Computed values

We ran HSE06+D3(BJ) on a neutral Ta-on-Mo antisite (site 2 of 2) in Ta2Mo2S7Te [P3m1] (36-atom cell) and found that its electronic density of states near the Fermi level (within about 0.4 eV) is 0.365 states/eV per atom.

We ran AM05 on a neutral Ca-site vacancy (VCa) in monoclinic CaPdAs₂ [P2₁/m, monoclinic] (32-atom supercell) and found that its electronic density of states near the Fermi level (within about 0.4 eV) is 0.386 states/eV per atom.

When a neutral Cs vacancy in CsCu4S3 [P4/mmm] (32-atom cell) is calculated with r2SCAN, the electronic density of states near the Fermi level (within about 0.4 eV) is 0.564 states/eV per atom.

We ran sX-LDA on tetragonal NbRh [P4/mmm, tetragonal] and found that its electronic density of states near the Fermi level (within about 0.4 eV) is 0.704 states/eV per atom.